compound  space group  case  functional  remark  result
Hf<sub>2</sub>Mo<sub>4</sub>CN<sub>5</sub>  No. 5  -  hybrid DFT (HSE06)  -  density of states N(E) averaged over approximately E<sub>F</sub> ± 0.4 eV 0.294 states/eV per atom
HfTi<sub>2</sub>In  No. 123  Pb<sub>In</sub>, 1 of 8 replaced  rev-vdW-DF2  doubtful: it includes the strain energy of another functional's geometry  energy of substitution 0.69 eV
Cd<sub>2</sub>Sn<sub>2</sub>As<sub>3</sub>Sb  No. 5  Se<sub>As</sub> (site 1 of 2), 1 of 12 replaced  GAM  -  calculated energy of the lowest unoccupied state relative to the highest occupied state 0.000 eV
LaY<sub>5</sub>Sb<sub>3</sub>As<sub>3</sub>  No. 8  -  MS-PBEl  doubtful: it includes the strain energy of another functional's geometry  formation energy per atom -1.40 eV atom⁻¹
Hf2TaSi2  P4/mbm  (100) surface, 6.8 Å film  DFT (PBEsol)  -  WF 4.00 eV
HfTiNb<sub>2</sub>Co<sub>2</sub>Si<sub>4</sub>  No. 8  -  PET-OMat-S (machine-learned potential)  -  polycrystalline shear wave velocity 3.548 km s⁻¹; Θ<sub>D</sub> (elastic) 482.5 K
IrRhNi<sub>2</sub>Al<sub>4</sub>  -  thin (11-20)-oriented layer, ~8 Å thick ({110} of the parent cubic lattice), outermost Al replaced by Co  hybrid DFT (HSE06)  -  net magnetic moment μ 0.77 μ_B/atom
Nb<sub>2</sub>Mn<sub>3</sub>Rh  No. 194  -  r2SCAN+rVV10  -  density of states N(E) averaged over approximately E<sub>F</sub> ± 0.4 eV 1.000 states/eV per atom
Mg2ZrO4  C2/m  -  r2SCAN+rVV10  -  conduction-band effective mass 0.77 mₑ
GaAlS<sub>3</sub>  No. 161  -  DFT-LDA  -  atomic volume 17.1 Å3/atom
rubidium calcium chloride (RbCaCl<sub>3</sub>)  No. 161  V<sub>Cl</sub><sup>0</sup>, calculated in a cell of 30 atoms  r2SCAN+D4  -  total spin moment per cell 1 Bohr magnetons; maximum local spin moment 0.063 Bohr magnetons
MoIr4Cu3Al4  C2  (100) surface, 8.1 Å film  vdW-DF  -  density of states N(E) averaged over approximately E<sub>F</sub> ± 0.2 eV 0.545 states/eV per atom